Calculated properties

formula	symmetry	system	theory	remark	result
amorphous ternary oxide containing gallium and zinc in a mole ratio of 1 to 2	-	Zn atom (neighbours O at 1.90, 1.94 and 1.96 Å; nearest metal Ga at 2.97 Å; 3.85 Å from the defect) at an O vacancy (charge +1; the missing O was bonded to 1 Ga and 3 Zn; nearest metals Ga at 2.0 Å, Zn at 2.1 Å, Zn at 2.3 Å, Zn at 2.4 Å and Zn at 3.5 Å)	r²SCAN	not checked against measurements; a learned potential made the glass; the isotropic part lacks core polarization; this form is never the stable one in HSE06	isotropic ⁶⁷Zn hyperfine coupling 19.1 MHz; principal ⁶⁷Zn hyperfine value (smallest in size) 18.5 MHz; principal ⁶⁷Zn hyperfine value (middle in size) 18.8 MHz; principal ⁶⁷Zn hyperfine value (largest in size) 20.0 MHz
gas-phase reaction YCp2(CF3) → YCp2 + CF3	-	-	a collision-limit estimate on r2SCAN-D4//PBE0-D3(BJ)	not checked against measurements	log10 of an upper bound on the high-pressure rate constant in s⁻¹ (200 °C) -19.5; log10 of an upper bound on the high-pressure rate constant in s⁻¹ (300 °C) -12.8; log10 of an upper bound on the high-pressure rate constant in s⁻¹ (400 °C) -8.1
amorphous ternary oxide containing gallium and zinc in a mole ratio of 1 to 5	-	O atom (bonded to 1 Ga and 3 Zn; 2.80 Å from the defect) at an O vacancy holding one H (charge -1; as H on metal; the missing O was bonded to 1 Ga and 3 Zn; nearest metals Zn at 1.4 Å, Zn at 1.9 Å, Zn at 2.0 Å, Ga at 2.3 Å and Zn at 3.3 Å)	r²SCAN	not checked against measurements; a learned potential made the glass; it may ionize in a larger cell; metals trap two of the electrons, and in HSE06 such forms are almost never as stable as charge +1; without the cell's charged background, about 0.2 eV higher per unit of positive charge; with the core hole its sign may differ	initial-state O 1s binding-energy shift (relative to its element's mean in the defect-free film) -0.56 eV; initial-state O 1s binding-energy shift (relative to the same atom without the defect) -0.33 eV
gaseous Mo(CO)	-	name: carbonylmolybdenum	PBE0-D3(BJ)//ωB97X-D3(BJ)	not checked against measurements; not a one-electron transition, so may not be a spectrum's first strong band	vertical electron affinity 0.74 eV
[Au(NH₃)₄]3+ cation in aqueous media	-	square planar, S = 0	ωB97M-V/SMD//B3LYP-D4 with 12 explicit outer waters	-	total intrinsic atomic orbital charge on the outer waters 0.53 e
pristine (100) facet of Cu	-	ordered monolayer of the phosphonic acid C18H39O3P (R-PO(OH)2 → RPO3H* + ½ H2, R = octadecyl)	r2SCAN+rVV10 on rev-vdW-DF2 geometries	not checked against measurements; a small difference, which magnifies errors	reaction energy per added molecule (on going from 3.94 to 4.51 per nm², negative if favourable) -4.5 eV
Ce-doped t-HfO₂ (P42/nmc, 6.25% Ce on cation sites)	-	film constrained in plane to the (111) net of the polar phase, biaxially strained by -2%, own lowest-energy orientation, alloy modeled by one Hf₃₀Ce₂O₆₄ SQS	r2SCAN+rVV10	the tetragonal cell is distorted, and is tetragonal only on average	density 10.022 g/cm³; effective polar phonon frequency 282 cm-1
beta-Ga₂O₃	C2/m	H–F complex (Hᵢ–F(O)), lowest-energy structure taken separately for each charge	DD-r2SCAN	not checked against measurements	lowest principal value of the elastic dipole (positive if it expands the crystal) (charge 0) 3.6 eV; middle principal value of the elastic dipole (positive if it expands the crystal) (charge 0) 8.6 eV; highest principal value of the elastic dipole (positive if it expands the crystal) (charge 0) 13.1 eV